Relaxed structures from a DFT study of a free-standing 0.99 nm thick (010) film of ZrSi2 (Cmcm); 6 atomic layers, both faces Si-terminated and cut 2.14 Å above the next Zr layer

They can include metastable forms, forms that only their symmetry keeps from distorting, and reference structures, such as a clean host or a free molecule. Many lattices were held, and may come from another functional.

A film (6 Si and 2 Zr atoms), relaxed in PBEsol:
8
Lattice="3.664 0 0 0 3.689 0 0 0 22.4" pbc="T T F"
Si 2.748 1.844 7.524
Si 0.916 0 7.553
Zr 2.748 0 9.711
Si 0.916 1.844 10.377
Si 2.748 1.844 12.023
Zr 0.916 0 12.689
Si 2.748 0 14.847
Si 0.916 1.844 14.876

A film (6 Si and 2 Zr atoms), relaxed in r2SCAN:
8
Lattice="3.664 0 0 0 3.689 0 0 0 22.4" pbc="T T F"
Si 2.748 1.844 7.446
Si 0.916 0 7.46
Zr 2.748 0 9.669
Si 0.916 1.844 10.406
Si 2.748 1.844 11.994
Zr 0.916 0 12.731
Si 2.748 0 14.94
Si 0.916 1.844 14.954
